First-principles data

DFT-r2SCAN predicts that Y12Ni6In(100) [Im-3] has a surface energy σ of 1.22 J/m2.
r2SCAN+U predicts that Cs3MoF6(331) [Fm-3m] (remark: perhaps lowered by a distortion) has a surface energy σ of 0.29 J/m2.
DFT-r2SCAN gives Cu2BS3(001) [Cmc2_1] a surface energy σ of 0.47 J/m2.
DFT-r2SCAN gives K2Zn3O4(110) [C2/c] a surface energy σ of 0.49 J/m2.
DFT-r2SCAN predicts that bcc cobalt(211) has a surface energy σ of 2.73 J/m2. In experiments on Co (Fm-3m), the mean surface energy is 1.95 J/m² (solid-vapour, near melting point).
r2SCAN+rVV10 gives Zn5Te4S(100) [Imm2] a surface energy σ of 0.43 J/m2.
DFT-r2SCAN gives hexagonal gadolinium indate(11-20) a surface energy σ of 0.98 J/m2.
DFT-r2SCAN gives the (001) surface of KNaLaTaO5 [P4/nmm] a surface energy σ of 0.63 J/m2.